First-principles data

Ca$_{3}$AlSb$_{3}$ (Pnma, No. 62) | r2SCAN+rVV10 | G-modulus 28 GPa | modulus of elasticity 68 GPa; vs measured: shear modulus = 24.6 GPa (speed of sound)
Cu$_{9}$Sc$_{5}$Se$_{12}$ (Pm, No. 6) | r2SCAN+rVV10 | G-modulus 34 GPa | modulus of elasticity 88 GPa
hexagonal MgMoB4 (P6/mmm, hexagonal) | r2SCAN | G-modulus 190 GPa | modulus of elasticity 441 GPa
Cs$_{2}$MgCl$_{4}$ (Fd$\bar{3}$m, No. 227) | r2SCAN | G-modulus 6 GPa | modulus of elasticity 16 GPa
Cs2K4Pd3C6 (P31m) | r2SCAN | G-modulus 14 GPa | modulus of elasticity 36 GPa
Hf$_{2}$O$_{3}$Se (P2$_{1}$, No. 4) | r2SCAN+rVV10 | G-modulus 58 GPa | modulus of elasticity 154 GPa
Ti$_{2}$O$_{2}$N (Immm, No. 71) | r2SCAN | G-modulus 114 GPa | modulus of elasticity 295 GPa
LiMg$_{2}$Bi$_{2}$ (C2/m, No. 12) | r2SCAN+rVV10 | G-modulus 16 GPa | modulus of elasticity 39 GPa
Co$_{4}$Sn$_{3}$Ge$_{3}$Te$_{6}$ (R$\bar{3}$, No. 148) | r2SCAN | G-modulus 59 GPa | modulus of elasticity 143 GPa
MgSn$_{6}$O$_{12}$ (R$\bar{3}$, No. 148) | r2SCAN | G-modulus 47 GPa | modulus of elasticity 124 GPa
HgSn$_{6}$ (Cmcm, No. 63) | r2SCAN+rVV10 | G-modulus 22 GPa | modulus of elasticity 56 GPa
ScTiTaMoC$_{4}$ (P6$_{3}$mc, No. 186) | r2SCAN | G-modulus 199 GPa | modulus of elasticity 481 GPa
rutile stannic oxide (P4$_{2}$/mnm, No. 136) | r2SCAN | G-modulus 99 GPa | modulus of elasticity 255 GPa; vs measured: shear modulus = 101.8 GPa (rutile), Young's modulus = 263 GPa (298 K)
Os$_{12}$GeSi$_{11}$ (P3, No. 143) | r2SCAN | G-modulus 86 GPa | modulus of elasticity 229 GPa
BaIr$_{2}$P$_{2}$ (P3$_{2}$21, No. 154) | r2SCAN | G-modulus 58 GPa | modulus of elasticity 151 GPa
InAl$_{2}$Sb$_{3}$ (Cc, No. 9) | r2SCAN+rVV10 | G-modulus 29 GPa | modulus of elasticity 73 GPa
Co$_{2}$AlRh$_{3}$S$_{8}$ (R$\bar{3}$m, No. 166) | r2SCAN+rVV10 | G-modulus 52 GPa | modulus of elasticity 135 GPa
CoNi$_{3}$Be$_{5}$ (P3m1, No. 156) | r2SCAN | G-modulus 118 GPa | modulus of elasticity 293 GPa
aluminum diboride (P6/mmm, No. 191) | r2SCAN | G-modulus 125 GPa | modulus of elasticity 309 GPa; vs measured: Young's modulus = 500 GPa (single crystal, platelets, tensile, in platelet plane)
sodium lutetium fluoride (P3, No. 143) | r2SCAN | G-modulus 49 GPa | modulus of elasticity 124 GPa
AcNbO$_{4}$ (I4$_{1}$/a, No. 88) | r2SCAN | G-modulus 36 GPa | modulus of elasticity 97 GPa
Sr3PbTe4 (R-3m) | r2SCAN+rVV10 | G-modulus 23 GPa | modulus of elasticity 58 GPa
B$_{4}$As$_{3}$P (Pmn2$_{1}$, No. 31) | r2SCAN | G-modulus 147 GPa | modulus of elasticity 332 GPa
cubic BaMoO$_{3}$ | r2SCAN+rVV10 | G-modulus 99 GPa | modulus of elasticity 253 GPa; vs measured: shear modulus = 94 GPa (cubic perovskite)